Calculated properties

Ag2 Br12 Na1 Pr3 [No. 143]
functional: r²SCAN+rVV10
crystallographic density Dx: 5.54 g/cm^3

Be1 Ca2 Pt2 [No. 71]
functional: r²SCAN
crystallographic density Dx: 8.15 g/cm^3
decomposition energy ΔEd (compound minus competing phases): 15 meV/atom
cohesive energy (E_coh): 4.75 eV per atom
density of states at the Fermi level: 0.41 per eV per atom

Ir1 La1 Pt1 Si2 [No. 119]
functional: r²SCAN+rVV10
crystallographic density Dx: 11.07 g/cm^3
cohesive energy (E_coh): 6.58 eV per atom
density of states at the Fermi level: 0.52 per eV per atom

NaAlF4 [Cmcm]
functional: r²SCAN
crystallographic density Dx: 2.95 g/cm^3
decomposition energy ΔEd (compound minus competing phases): 2 meV/atom
cohesive energy (E_coh): 4.98 eV per atom

Au2 Ba1 Na1 Sb2 [No. 164]
functional: GGA-PBEsol
crystallographic density Dx: 8.28 g/cm^3
density of states at the Fermi level: 0.55 per eV per atom

Al2 Nb1 Zn1 [No. 119]
functional: r²SCAN
crystallographic density Dx: 5.65 g/cm^3
cohesive energy (E_coh): 4.08 eV per atom
density of states at the Fermi level: 0.352 per eV per atom

α-BeI2 [Ibam]
functional: r²SCAN+rVV10
crystallographic density Dx: 4.28 g/cm^3
decomposition energy ΔEd (compound minus competing phases): 13 meV/atom
cohesive energy (E_coh): 2.90 eV per atom
experimental value: density = 4.325 g/cm³ (orthorhombic, 298 K); BeI2 (phase not stated): cohesive energy = 2.52 eV per atom (heats of formation)

B1 K3 P2 [No. 15]
functional: r²SCAN+rVV10
crystallographic density Dx: 1.86 g/cm^3
decomposition energy ΔEd (compound minus competing phases): -90 meV/atom
cohesive energy (E_coh): 3.24 eV per atom
experimental value: B1 K3 P2 (monoclinic): density = 1.802 g/cm³ (single crystal, X-ray density)

schafarzikite-type ZnSb2O4
functional: r²SCAN+rVV10
crystallographic density Dx: 5.82 g/cm^3
decomposition energy ΔEd (compound minus competing phases): -10 meV/atom
cohesive energy (E_coh): 4.19 eV per atom

Ba2 O4 Ti1 [No. 12]
functional: GGA-PBEsol
crystallographic density Dx: 5.33 g/cm^3
experimental value: Ba2 O4 Ti1 (P21/c): density = 5.3 g/cm³ (pycnometric)

Cs2 P2 Si1 [No. 72]
functional: r²SCAN+rVV10
crystallographic density Dx: 3.65 g/cm^3
decomposition energy ΔEd (compound minus competing phases): -110 meV/atom
cohesive energy (E_coh): 3.34 eV per atom

Hg2 O12 S3 Zn2 [No. 167]
functional: r²SCAN+rVV10
crystallographic density Dx: 5.27 g/cm^3
decomposition energy ΔEd (compound minus competing phases): 80 meV/atom
cohesive energy (E_coh): 3.88 eV per atom

Na2 S2 Zn1 [No. 72]
functional: r²SCAN
crystallographic density Dx: 2.79 g/cm^3
decomposition energy ΔEd (compound minus competing phases): 10 meV/atom
cohesive energy (E_coh): 3.08 eV per atom

Ba1 Br1 Mg1 Sb1 [No. 164]
functional: r²SCAN+rVV10
crystallographic density Dx: 4.25 g/cm^3
decomposition energy ΔEd (compound minus competing phases): 62 meV/atom
cohesive energy (E_coh): 3.58 eV per atom

Mg2 Pd1 [No. 189]
functional: r²SCAN
crystallographic density Dx: 4.80 g/cm^3
decomposition energy ΔEd (compound minus competing phases): 48 meV/atom
cohesive energy (E_coh): 2.99 eV per atom
density of states at the Fermi level: 0.33 per eV per atom

As1 I2 Y2 [No. 164]
functional: r²SCAN+rVV10
crystallographic density Dx: 5.33 g/cm^3
decomposition energy ΔEd (compound minus competing phases): -93 meV/atom
cohesive energy (E_coh): 4.66 eV per atom
density of states at the Fermi level: 0.29 per eV per atom